RhCsSe<sub>2</sub> (space group R3m) | DFT (PBEsol) | lowest ω<sub>opt</sub>(Γ) (< 0 if imaginary): 64.38 cm^-1
PtHf<sub>2</sub>Si<sub>2</sub> (space group P4/mbm) | DFT (PBEsol) | lowest ω<sub>opt</sub>(Γ) (< 0 if imaginary): 81.07 cm^-1
CoIrGe<sub>4</sub> (space group P4/mmm) | MACE-MPA-0 (machine-learned potential) | lowest ω<sub>opt</sub>(Γ) (< 0 if imaginary): 84.67 cm^-1
Cu<sub>2</sub>AuY<sub>3</sub>Mg<sub>3</sub> (space group P-62m) | DFT (PBEsol) | lowest ω<sub>opt</sub>(Γ) (< 0 if imaginary): 77.74 cm^-1
RhSrGe<sub>3</sub> (space group I4mm) | DFT (PBEsol) | lowest ω<sub>opt</sub>(Γ) (< 0 if imaginary): 104.5 cm^-1
AlRu<sub>3</sub>NbTi (space group Amm2) | PET-MAD-S 1.6 (machine-learned potential) | lowest ω<sub>opt</sub>(Γ) (< 0 if imaginary): 124.7 cm^-1
ordered In<sub>0.4</sub>Ga<sub>0.6</sub>P<sub>0.8</sub>As<sub>0.2</sub> (space group Cm) | PET-OMat-S (machine-learned potential) | lowest ω<sub>opt</sub>(Γ) (< 0 if imaginary): 53.06 cm^-1
CdRb<sub>2</sub>Cl<sub>2</sub>Br<sub>2</sub> (space group I4/mmm) | PET-OMAD-S (machine-learned potential) | lowest ω<sub>opt</sub>(Γ) (< 0 if imaginary): 40.57 cm^-1
SnGaMg<sub>4</sub> (space group P4/mmm) | SevenNet-l3i5 (machine-learned potential) | lowest ω<sub>opt</sub>(Γ) (< 0 if imaginary): 79.67 cm^-1
MgCu2Se2 (space group R-3m) | MACE-MPA-0 (machine-learned potential) | lowest ω<sub>opt</sub>(Γ) (< 0 if imaginary): 59.32 cm^-1
YBa<sub>2</sub>S<sub>3</sub> (space group P-3m1) | PET-OMAD-S (machine-learned potential) | lowest ω<sub>opt</sub>(Γ) (< 0 if imaginary): 78.55 cm^-1
TiNb2Ga4 (space group I4/mmm) | DFT (PBEsol) | lowest ω<sub>opt</sub>(Γ) (< 0 if imaginary): 67.51 cm^-1
NiNbTa (space group Fddd) | DFT (PBEsol) | lowest ω<sub>opt</sub>(Γ) (< 0 if imaginary): 47.90 cm^-1
FeNaFr<sub>2</sub>Cl<sub>6</sub> (space group Fm-3m) | DFT (PBEsol) | lowest ω<sub>opt</sub>(Γ) (< 0 if imaginary): 40.53 cm^-1
Na<sub>5</sub>H<sub>4</sub>F (space group C2/m) | PET-MAD-S 1.6 (machine-learned potential) | lowest ω<sub>opt</sub>(Γ) (< 0 if imaginary): 123.2 cm^-1
Al<sub>3</sub>CuAg (space group I4mm) | EAM (force field) | lowest ω<sub>opt</sub>(Γ) (< 0 if imaginary): 73.05 cm^-1
GaCu<sub>2</sub>Mn (space group Fm-3m) | DFT (PBEsol) | lowest ω<sub>opt</sub>(Γ) (< 0 if imaginary): 155.3 cm^-1
Zn<sub>2</sub>Ag<sub>2</sub>Sr (space group P4/nmm) | DFT (PBEsol) | lowest ω<sub>opt</sub>(Γ) (< 0 if imaginary): 32.44 cm^-1
Cu<sub>4</sub>Ba<sub>3</sub>Sb<sub>4</sub> (space group C2/m) | DFT (PBEsol) | lowest ω<sub>opt</sub>(Γ) (< 0 if imaginary): 33.19 cm^-1
SnCsSb (space group C2/m) | PET-MAD-S 1.6 (machine-learned potential) | lowest ω<sub>opt</sub>(Γ) (< 0 if imaginary): 35.80 cm^-1
Ni3CuAl2 (space group Cmmm) | MACE-MPA-0 (machine-learned potential) | lowest ω<sub>opt</sub>(Γ) (< 0 if imaginary): 139.4 cm^-1
HgCu<sub>2</sub>SiSeTe<sub>3</sub> (space group Cm) | DFT (PBEsol) | lowest ω<sub>opt</sub>(Γ) (< 0 if imaginary): 32.66 cm^-1
PdHfSi (space group P2<sub>1</sub>/m) | MACE-MPA-0 (machine-learned potential) | lowest ω<sub>opt</sub>(Γ) (< 0 if imaginary): 73.26 cm^-1
Al<sub>2</sub>In<sub>3</sub>NP<sub>4</sub> (space group Cm) | DFT (PBEsol) | lowest ω<sub>opt</sub>(Γ) (< 0 if imaginary): 58.87 cm^-1
W2Mo3S9Se (space group Cm) | rVV10 | lowest ω<sub>opt</sub>(Γ) (< 0 if imaginary): 55.56 cm^-1
GaAgMgCa (space group F-43m) | DFT (PBEsol) | lowest ω<sub>opt</sub>(Γ) (< 0 if imaginary): 80.40 cm^-1
ScHfIrCu (space group F-43m) | SevenNet-0 (machine-learned potential) | lowest ω<sub>opt</sub>(Γ) (< 0 if imaginary): 24.29 cm^-1
ZnScY<sub>2</sub> (space group P4mm) | PET-OMAD-S (machine-learned potential) | lowest ω<sub>opt</sub>(Γ) (< 0 if imaginary): 101.0 cm^-1
Ga<sub>2</sub>Zn<sub>6</sub>Mg (space group Immm) | SevenNet-0 (machine-learned potential) | lowest ω<sub>opt</sub>(Γ) (< 0 if imaginary): 25.91 cm^-1
Sc6ZnBi2 (space group P-62m) | SevenNet-l3i5 (machine-learned potential) | lowest ω<sub>opt</sub>(Γ) (< 0 if imaginary): 61.54 cm^-1
Cu<sub>2</sub>Pt<sub>2</sub>Co (space group R3m) | DFT (PBEsol) | lowest ω<sub>opt</sub>(Γ) (< 0 if imaginary): 48.76 cm^-1
AlGaSrSe4 (space group P4/nbm, No. 125) | DFT (PBEsol) | lowest ω<sub>opt</sub>(Γ) (< 0 if imaginary): 47.58 cm^-1